First-principles data

Calculations on the reaction HI* → H* + I* on Mo(110) precovered with 10.7 O per nm² (1.12 nm² cell) with r2SCAN+rVV10//rev-vdW-DF2 (remark: not checked against measurements; the layer rearranges into a lower form than its reference; the layer has a lower arrangement that the search missed) yield an energy of reaction with all species adsorbed separately of -1.92 eV. With rev-vdW-DF2//r2SCAN+rVV10, we obtain for the reaction O-H* + MoOCl4 → O-MoOCl3* + HCl on amorphous SiO2 with 4.1 OH per nm² (1.45 nm² cell) (remark: not checked against measurements; one patch of a glass that a learned potential made; the slab has a lower form) a ΔE_r for forming the adsorbed products from the non-interacting reactants of -0.32 eV, a ΔE_r for non-interacting reactants going to non-interacting products of 0.08 eV, a ΔE, separated reactants → separated products, annealed surface of -0.35 eV and a product desorption energy of 0.40 eV. With rev-vdW-DF2//r2SCAN+rVV10, we obtain for the etch step *IrO + *O → IrO2(g) (the Ir is an adatom, and takes O from the terrace) on (111) surface of iridium carrying 1.0 O per nm² on the terrace (periodic surface cell, 1.02 nm² in area) (remark: not checked against measurements) a surface reaction energy before product desorption of 0.49 eV. With rev-vdW-DF2, we obtain for CH3NH2* → CH3* + NH2* on Al/Rh-terminated RhAl(110) (remark: not checked against measurements) an energy of reaction with all species adsorbed separately of 0.05 eV. With HSE06-D3(BJ)//r2SCAN+rVV10, we obtain for the reaction [C2H5O]* + MoO2Cl2 → Cl* + [C2H5O]MoO2Cl at a full inhibitor layer of ethanol (bound by EtOH + OH* → C2H5O* + H2O; 4.5 per nm²), less one molecule per cell, on hydroxylated monoclinic ZrO2 (-111) surface with a bridging OH density of 4.5 nm⁻² (1.33 nm² of surface per supercell) (remark: not checked against measurements) a ΔE_r for non-interacting reactants going to non-interacting products of -0.33 eV. With rev-vdW-DF2, we obtain for the reaction SiH2Cl2* → SiH2Cl* + Cl* on Si-terminated NiSi2(111) (remark: not checked against measurements) an energy of reaction with all species adsorbed separately of -0.87 eV. Calculations on SiCl2N(C(CH3)(NCH(CH3)2))(CH(CH3)2)* → iPr-amd* + SiCl2* on the Si-terminated CoSi2(111) surface (iPr-amd: N,N'-diisopropylacetamidinate) with RPBE//rev-vdW-DF2 (remark: not checked against measurements) yield an energy of reaction with all species adsorbed separately of 0.11 eV. With optB88-vdW//r2SCAN+rVV10, we obtain for the reaction AlEt3 → AlEt2* + Et* (AlEt3 = triethylaluminium) at a full inhibitor layer of aniline (bound by aniline → C6H6N* + ½ H2; 1.9 per nm²), less one molecule per cell, on bare Ru(0001) (1.57 nm² cell) (remark: not checked against measurements) a ΔE_r for forming the adsorbed products from the non-interacting reactants of -2.37 eV. Calculations on the reaction OH* + BuSH → SBu* + H2O (BuSH = butanethiol) on wurtzite-type CoO(0001) surface with a bridging OH coverage of 5.7 nm⁻² (model of the native oxide of Co) (1.40 nm² of surface per supercell) with HSE06-D3(BJ)//r2SCAN+rVV10 (remark: not checked against measurements) yield a ΔE_r for forming the adsorbed products from the non-interacting reactants of -1.29 eV, a ΔE_r for non-interacting reactants going to non-interacting products of -0.60 eV and a product desorption energy of 0.69 eV. With rev-vdW-DF2, we obtain for the dissociation of adsorbed CH2NC(CH3)NC into adsorbed CHNC(CH3)NC and H on Co(0001) (remark: not checked against measurements) an energy of reaction with all species adsorbed separately of -0.24 eV. With r2SCAN+rVV10//rev-vdW-DF2, we obtain for the reaction IrCl(CO)3* + AlI2* → Ir(CO)3* + AlClI2* on the Al/Ir-terminated IrAl(110) surface (remark: this method puts whole depositions too far uphill) an energy of reaction with all species adsorbed separately of -1.40 eV. With r2SCAN+rVV10//rev-vdW-DF2, we obtain for the reaction Ti(N(CH3)2)3(NH2)(Cp)* → Ti(HN(CH3)2)(N(CH3)2)2Cp(NH)* on N/Ti-terminated TiN(100) (remark: this method puts whole depositions too far uphill) an energy of reaction with all species adsorbed separately of -0.93 eV. With r2SCAN+rVV10, we obtain for the reaction Hf-O + H2O → Hf-OH + H-O of one molecule with one Hf-O bond in a-HfAl2O5 (one representative site: d(Hf–O) = 2.08 Å, attacked Hf neighbors 7 O, leaving O neighbors 1 Al + 3 Hf, ∠Hf–O–X = 100°, 100°, 115° from this bond) (remark: this method missed its lab check on reaction energies; a learned potential made the glass; other bonds change too; the search is unsure in glasses with a metal; the molecule falls apart with no barrier; the attacked bond doesn't fully break) a Δ_rE relative to the infinitely separated molecule and glass, negative if exoergic of -0.13 eV. Calculations on the reaction of adsorbed Al(CH3)3 with adsorbed TiCl4 to give adsorbed Al(CH3)3Cl and adsorbed TiCl3 on Al-terminated γ-TiAl(110) with RPBE//rev-vdW-DF2 (remark: this method puts whole depositions too far uphill; may include the slab's own magnetism) yield an energy of reaction with all species adsorbed separately of 0.26 eV. Calculations on the reaction O-H* + HfCp(NMe2)3 → O-Hf(C5H5)(NMe2)2* + HNMe2 (HfCp(NMe2)3 = (cyclopentadienyl)tris(dimethylamido)hafnium) at a full inhibitor layer of pyrrole (bound by pyrrole + OH* → C4H4N* + H2O; 3.3 per nm²), less one molecule per cell, on OH-terminated amorphous HfO2 (6.7 OH nm⁻²) (1.19 nm² of surface per supercell) with HSE06-D3(BJ)//r2SCAN+rVV10 (remark: not checked against measurements; one patch of a glass that a learned potential made; the separated products may be too high) yield a ΔE_r for non-interacting reactants going to non-interacting products of -1.36 eV. Calculations on the etch step (*Ge)2(*GeCl)SiCl → the surface without it + SiCl2(g) (SiCl2 leaving, with its neighbour's Cl) on Si0.5Ge0.5(100)-(2×1), with one Cl on each dimer atom (at the Si that starts bonded to Cl at 2.04, Ge at 2.38, Ge at 2.39 and Ge at 2.46 Å, whose 2.39 Å bond breaks, whose 2.38 Å bond breaks, whose 2.46 Å bond breaks, 1.22 nm² cell) with RPBE//r2SCAN+rVV10 (remark: not checked against measurements; for the first to leave a perfect terrace; one random arrangement of the alloy) yield a reaction energy (to the adsorbed products, before desorption) of 2.67 eV. With rev-vdW-DF2, we obtain for the surface reaction Sc(C2H5)I2_ads → Sc(C2H4)I2_ads + H_ads on Al3Sc(111), Al/Sc termination (remark: this method puts whole depositions too far uphill) an energy of reaction with all species adsorbed separately of 0.09 eV. Calculations on the reaction Si-O + H2 → Si-H + H-O of one molecule with one Si-O bond in porous organosilica glass (SiCOH) with Me/Si = 2/3 (simulation cell: Si27C18O45H54) (attack on Si bonded to 4 O, cleaving one typical 1.61 Å bond to O that bridges 2 Si at 143°) with r2SCAN on r2SCAN+rVV10 geometries (remark: the same calculation in r2SCAN+rVV10 missed its lab check on reaction energies; the glass is a bond-switching model) yield a Δ_rE relative to the infinitely separated molecule and glass, negative if exoergic of 1.26 eV. With r2SCAN+rVV10, we obtain for the reaction Si-CH3 + HCl → Si-Cl + CH4 of one molecule with one Si-CH3 bond in organosilicate glass (SiCOH) with CH3/Si = 1 (Si22C22O33H66 model) (typical-bond average, N = 3) (remark: this method missed its lab check on reaction energies; the glass is a bond-switching model) an energy change on reaction (starting from the free gas and the empty glass, by-product lost to the gas phase, negative if energetically favoured) of -1.11 eV. With r2SCAN+rVV10//rev-vdW-DF2, we obtain for the reaction Ni(CH3N(CH3)CH2C(CH3)O)(dmap)* → Ni(dmap)* + CH3N(CH3)CH2C(CH3)O* on Ni/Si-terminated NiSi(111) (dmap: 1-dimethylamino-2-propoxide) (remark: this method puts whole depositions too far uphill) an energy of reaction with all species adsorbed separately of -2.09 eV. Calculations on the reaction Si-O + HCl → Si-Cl + H-O of one molecule with one Si-O bond in amorphous SiO2 with one OH group per six Si atoms (Si36O75H6 model) (typical-bond average, N = 3) with PBE0-D3(BJ) on r2SCAN+rVV10 geometries (remark: the same calculation in r2SCAN+rVV10 missed its lab check on reaction energies; the glass is a bond-switching model; at some sites the attacked bond doesn't fully break; at some sites it includes a lasting rearrangement of the glass) yield a Δ_rE relative to the infinitely separated molecule and glass, negative if exoergic of 0.75 eV. With r2SCAN+rVV10//rev-vdW-DF2, we obtain for the surface reaction CHOH_ads → COH_ads + H_ads on CoAl(110), Al/Co termination (remark: not checked against measurements; the slab's lower magnetic state isn't used) an energy of reaction with all species adsorbed separately of -1.16 eV. With RPBE//rev-vdW-DF2, we obtain for the surface reaction RuCl4(ads) + AlH2(ads) → AlH2Cl(ads) + RuCl3(ads) on Al-terminated RuAl(100) (remark: this method puts whole depositions too far uphill; a bond is so stretched that an adsorbate may be little more than its pieces) an energy of reaction with all species adsorbed separately of -0.63 eV. With r2SCAN+rVV10, we obtain for the reaction O-H* + MoO2Cl2 → O-MoOCl2(OH)* on amorphous TiO2 with 4.1 OH per nm² (1.46 nm² cell) (remark: not checked against measurements; one patch of a glass that a learned potential made) a ΔE_r for forming the adsorbed products from the non-interacting reactants of -1.22 eV.